Q: What does r²SCAN+rVV10 give for RbZnScTe3 (Cmcm)?
A: The ΔE_f is -1.2 eV atom⁻¹.

Q: What does r²SCAN give for Sc2Cu2In (P4/mbm)?
A: The net magnetic moment μ is 0.0 μ_B/atom.